Simulation summary

SiCl4(ads) → SiCl3(ads) + Cl(ads) on Si-terminated IrSi(011) (axes b < a < c)
functional: RPBE//rev-vdW-DF2
remark: the reactant is unbound in this method, so this means little
E_a from the adsorbed reactant: 1.10 eV

the reaction SiH3OC(CH3)(CHC(CH3)(O))* → acac* + SiH3* on Co/Si-terminated CoSi2(110), acac: acetylacetonate
functional: rev-vdW-DF2
remark: this method missed its lab check; a lower, chelated state may have been missed; it probably has a faster way to split
E_a from the adsorbed reactant: 0.91 eV

dissociation step *Ir(CH2CHCH2)(CH2CHCH) → *Ir(CH2CHCH2) + *CH2CHCH on the (211) facet of Ir
functional: RPBE//rev-vdW-DF2
E_a from the adsorbed reactant: 0.41 eV

reaction Ru(chd)(CO)3* → Ru(CO)3* + chd* on Ru(10-11), chd: 1,3-cyclohexadiene
functional: r2SCAN+rVV10//rev-vdW-DF2
remark: the same calculation in rev-vdW-DF2 missed its lab check; the saddle has no imaginary mode on a rigid slab; the barrier may be too low, as DFT didn't follow the whole path; an earlier saddle may be higher
E_a from the adsorbed reactant: 0.29 eV
saddle-point energy with respect to the gaseous reactant: -4.93 eV

splitting of chemisorbed AlCl4 into adsorbed AlCl3 and a chlorine adatom on Al-terminated RuAl(100)
functional: r2SCAN+rVV10//rev-vdW-DF2
remark: the same calculation in rev-vdW-DF2 missed its lab check
E_a from the adsorbed reactant: 0.28 eV

surface decomposition of CH4* to CH3* + H* on the Si termination of TiSi2(111) in the C54 phase
functional: optB88-vdW//rev-vdW-DF2
remark: the same calculation in rev-vdW-DF2 missed its lab check
E_a from the adsorbed reactant: 1.46 eV
saddle-point energy with respect to the gaseous reactant: 1.29 eV

the reaction SiF2CH3* → CH3* + SiF2* on Si-terminated tetragonal MoSi2(112)
functional: rev-vdW-DF2
remark: this method missed its lab check; only an estimate, as no saddle converged
E_a from the adsorbed reactant: 0.84 eV

reaction MoH2(Cp)* → MoH(Cp)* + H* on Mo/N-terminated β-Mo2N(001)
functional: rev-vdW-DF2
remark: this method missed its lab check
E_a from the adsorbed reactant: 0.38 eV

CH3NCH* → CH3NC* + H* on Cu(111)
functional: r2SCAN+rVV10//rev-vdW-DF2
remark: the same calculation in rev-vdW-DF2 missed its lab check
E_a from the adsorbed reactant: 0.98 eV

Al(C2H5)F* dissociation to Al(C2H5)* + F* on the RhAl(110) surface exposing both Al and Rh
functional: RPBE//rev-vdW-DF2
E_a from the adsorbed reactant: 0.67 eV

surface reaction H2(ads) → 2 H(ads) on Si-terminated PtSi(011) (lattice constants b < a < c)
functional: RPBE//rev-vdW-DF2
E_a from the adsorbed reactant: 0.50 eV
saddle-point energy with respect to the gaseous reactant: 0.51 eV

MoO(OH)Br2* → MoO2Br2* + H* on Mo(321)
functional: rev-vdW-DF2
remark: this method missed its lab check
E_a from the adsorbed reactant: 0.55 eV

the reaction Cu(C2H5)* → Cu* + C2H5* on Al-terminated θ-CuAl2(001)
functional: RPBE//rev-vdW-DF2
E_a from the adsorbed reactant: 0.42 eV

Al(N(CH3)2)2(acac)* → Al(N(CH3)2)2* + acac* on the Al/Ni-terminated NiAl(110) surface, acac: acetylacetonate
functional: RPBE//rev-vdW-DF2
remark: the saddle has no imaginary mode on a rigid slab; the barrier may be too low, as DFT didn't follow the whole path; the saddle is mainly another motion than the bond's breaking
E_a from the adsorbed reactant: 1.32 eV
saddle-point energy with respect to the gaseous reactant: 1.24 eV

transfer of CH3C(O)CHC(CH2)O from adsorbed Ni(CH3C(O)CHC(CH2)O) onto the Si-terminated NiSi2(111) surface leaving Ni as an adatom
functional: RPBE//rev-vdW-DF2
remark: the saddle has no imaginary mode on a rigid slab; the surface itself rearranges; the barrier may be too low, as DFT didn't follow the whole path; an earlier saddle may be higher
E_a from the adsorbed reactant: 0.95 eV

AlClF(ads) → AlF(ads) + Cl(ads) on Al-terminated γ-TiAl(110)
functional: RPBE//rev-vdW-DF2
E_a from the adsorbed reactant: 0.46 eV